First-principles data

| formula | case | theory | remark | result |
|---|---|---|---|---|
| inward diffusion of N at the Si/Ti-terminated C54-TiSi2(131) surface | Miller indices for a < b < c, nitrogen at 1.4 atoms/nm², surface-to-subsurface, from the lowest-energy surface site to the lowest-energy site 0–2.15 Å deep | rev-vdW-DF2 | not checked against measurements | overall barrier (without zero-point energy) 1.34 eV; zero-point correction to the barrier -0.03 eV; rate prefactor (300 °C) 9.1e+12 s⁻¹ |
| hydroxylated monoclinic HfO2(001), with 7.6 bridging OH per nm² | reaction O-H* + MgCp2 → O-Mg(C5H5)* + CpH (first ligand exchange), 1.06 nm² cell | RPBE//r2SCAN+rVV10 | r2SCAN+rVV10 missed its lab check on barriers; a higher saddle may lie on the way; the path ends above the lowest product, and the step's own rise may be far lower | overall barrier (largest rise from any state to a later one, desorption included) 0.90 eV |
| Ge(110) with one H on each top Ge atom | etch step (*Ge)(*GeH)2GeH + F(g) → (*Ge)(*GeH)2Ge• + HF(g) (F• taking H), periodic surface cell, 1.36 nm² in area | rev-vdW-DF2//r2SCAN+rVV10 | r2SCAN+rVV10 missed its lab check on barriers; a lower path may exist; no saddle was found; semilocal DFT tends to lower or remove radicals' barriers | overall barrier (largest rise from any state to a later one, desorption included) 0.19 eV |
| O penetration into stepped Ru(10-15) | 15 O adatoms per cell (14.8 per nm²), the least tightly bound one going from its lowest-energy absorbed state up to 2.15 Å deep to the lowest-energy one 2.15–4.3 Å deep, the rest staying on the surface | rev-vdW-DF2 | not checked against measurements | overall barrier (without zero-point energy) 2.47 eV; zero-point correction to the barrier -0.01 eV; rate prefactor (300 °C) 6.7e+12 s⁻¹ |
| C diffusion into the Si-terminated ZrSi2(021) surface | axes c < a < b, 1.6 C atoms/nm², from its most stable site up to 2.58 Å deep to that 2.58 to 5.16 Å deep | r2SCAN+rVV10 on rescaled rev-vdW-DF2 geometries | not checked against measurements; a host atom moved far off its site | overall barrier (without zero-point energy) 2.33 eV |
| inward diffusion of H at the Mo(110) surface | the most weakly bound atom of an adsorbed layer of 10.7 H atoms/nm² (6 per cell), with the others left on the surface, from its most stable site on the surface to that up to 2.15 Å deep | RPBE on rescaled rev-vdW-DF2 geometries | not checked against measurements; the saddle leads to a state with another adatom moved | overall barrier (without zero-point energy) 1.06 eV |
| α-cristobalite SiO2(101) with 4.9 single silanols per nm² | reaction O-Al(NMe2)2* + NH3 → O-Al(NH2)(NMe2)* + HNMe2 (co-reactant's ligand exchange; following O-H* + Al(NMe2)3 → O-Al(NMe2)2* + HNMe2; the grafted Al is bonded to one O and one OH of the surface), 1.63 nm² cell | HSE06-D3(BJ)//r2SCAN+rVV10 with a CCSD(T) cluster correction | r2SCAN+rVV10 missed its lab check on barriers; a higher saddle may lie on the way; the path ends above the lowest product, and the step's own rise may be far lower; the saddle covers only a later part of the step | overall barrier (largest rise from any state to a later one, desorption included) 1.91 eV |
| hydroxylated α-Al2O3 substrate, (0001) face, bridging OH site density 15.3 nm⁻² | reaction O-H* + O-Hf(OH)3* → (O)2Hf(OH)2* + H2O (condensation; following O-H* + HfCl4 → O-HfCl3* + HCl and then O-HfCl3* + H2O → O-HfCl2(OH)* + HCl and then O-HfCl2(OH)* + H2O → O-HfCl(OH)2* + HCl and then O-HfCl(OH)2* + H2O → O-Hf(OH)3* + HCl; the grafted Hf is bonded to one O and two OH of the surface), slab model with a 1.37 nm² lateral cell | r2SCAN+rVV10 | not checked against measurements; the path ends above the lowest product, and the step's own rise may be far lower | overall barrier (largest rise from any state to a later one, desorption included) 1.72 eV |
| F penetration into stepped Rh(211) | 1.4 F atoms per nm², from the lowest-energy adsorption site to the lowest-energy subsurface site at depth ≤ 2.15 Å | RPBE on rescaled rev-vdW-DF2 geometries | not checked against measurements; the saddle leads to a state with a displaced host atom | overall barrier (without zero-point energy) 4.26 eV |